MgZrRhIn [F-43m], neutral Zr vacancy, 32-atom cell by SCAN+rVV10 => calculated largest E_g near the Fermi energy 0.364 eV, calculated ε(lowest unoccupied) − ε(highest occupied) 0.000 eV
cubic N2Zn3 [#206], As substituting for N (site 2 of 2), 1 in every 16 substituted by DFT (r2SCAN) => ΔE_sub 1.02 eV
Cu3Au-type Ir3Sc, neutral Ir vacancy defect, 32-atom supercell, Sc-rich conditions by DFT (r2SCAN) => formation enthalpy 1.23 eV
Rb2KRhCl6 [P-3m1], S substituting for Cl, 1 in 18 by r2SCAN+rVV10 => ΔE_sub 2.33 eV
SrNi2Ge [R-3m] by DFT (PBEsol) => density of states N(E) averaged over approximately E_F ± 0.2 eV 0.631 states/eV per atom, average v_F 4.894 10⁵ m/s, polycrystalline shear modulus in the Voigt-Reuss-Hill approximation 35.73 GPa, E_Hill 93.25 GPa, elastic stiffness coefficient c11 193.5 GPa, elastic stiffness coefficient c12 76.97 GPa
orthorhombic Ga3Mn [#69] by BLYP => density of states N(E) averaged over approximately E_F ± 0.4 eV 0.514 states/eV per atom, near-E_F spin polarization 0.21 %, highest spin magnetic moment among all atomic sites 2.942 μ_B
trigonal FeGe2Hf6 [#157], neutral Hf vacancy defect (14-fold site), 27-atom cell, μ_i = μ_i(pure element) by DFT (LDA) (remark: doubtful: it includes the strain energy of another functional's geometry) => formation enthalpy 3.27 eV
monoclinic Br4Cl2IrK2 [#12] by TASK => density of states N(E) averaged over approximately E_F ± 0.2 eV 0.559 states/eV per atom, near-E_F spin polarization -96.54 %, highest spin magnetic moment among all atomic sites 0.645 μ_B
AuCu [R-3m], (11-20) surface, 12.7 Å film by DFT (r2SCAN) => density of states N(E) averaged over approximately E_F ± 0.2 eV 0.315 states/eV per atom
monoclinic Al2B4MoNi3 [#8] by DFT (r2SCAN) => V/N 9.8 A^3/atom
Pd8CuAuIn6 [I4/mmm] by DFT (r2SCAN) => calculated energy band gap 0.00 eV
trigonal K2Mg2O7Si2 [#162], neutral Si vacancy defect, supercell of 39 atoms by optB86b-vdW => total magnetic moment per cell 4 μ_B, highest spin magnetic moment among all atomic sites 0.755 μ_B
monoclinic MoV6W5 [#12], Nb substituting for W (site 2 of 3), 1 in every 10 substituted by DFT (PBEsol) => ΔE_sub 0.36 eV
cubic AlFeMnMo [#216] by OFR2 => density of states N(E) averaged over approximately E_F ± 0.4 eV 0.575 states/eV per atom
orthorhombic AgCa2Pd2 [#71] by HSE12s+SOC => calculated energy band gap 0.00 eV
(110)-oriented tetragonal RuV4W surface [#123], t_film = 8.4 Å by r2SCAN+SOC (remark: doubtful: it includes the strain energy of another functional's geometry) => surface formation energy 3.07 J/m2
hexagonal Pt2ScZn [#194] by HSEsol => density of states N(E) averaged over approximately E_F ± 0.4 eV 0.336 states/eV per atom
NpPd2Ge2 [I4/mmm], (100) surface, 6.2 Å film by DFT (LDA) => density of states N(E) averaged over approximately E_F ± 0.2 eV 2.396 states/eV per atom, near-E_F spin polarization 74.85 %
MgCdS2 [Cm] by DFT (r2SCAN) => average distance d_avg from Cd to the 4 nearest atoms 2.547 Å
tetragonal C5HfNbTi3 [#107], neutral C vacancy defect (next to 6 Ti), 50-atom cell, μ_i = μ_i(pure element) by r2SCAN+D3(BJ) => formation enthalpy 1.11 eV
(010)-oriented monoclinic AsGa4InP4 surface [#8], t_film = 5.9 Å by DFT (PBEsol) => conduction band minimum below the vacuum level 4.96 eV
Ca5PdAg4 [P4/mmm], (101) surface, 3.5 Å film by r2SCAN+D3(BJ) => density of states N(E) averaged over approximately E_F ± 0.2 eV 0.723 states/eV per atom
rhombohedral BMg [#166], neutral B vacancy defect, 52-atom supercell, B-rich conditions by hybrid DFT (HSE06) (remark: doubtful: it includes the strain energy of another functional's geometry) => formation enthalpy 2.65 eV
(110)-oriented tetragonal Ag5Al2 surface [#139], t_film = 4.3 Å by DFT (PBEsol) => surface formation energy 1.09 J/m2